First-principles data

| Formula | Space group | Method | Density of states within about 0.4 eV of the Fermi level [states/eV per atom] |
|---|---|---|---|
| Sc2Co3Al | R-3m | LDA | 1.263 |